Computed values

formula & symmetry & system & functional & longest N bond length in the first coordination shell [Å] & ε$_{zz}$ (z normal to the (001) plane) [%] \\
\hline
TaNb$_5$N$_6$ & C2/m & -2% biaxial strain in the (001) plane & GGA-PBEsol & 2.306 & 1.466 \\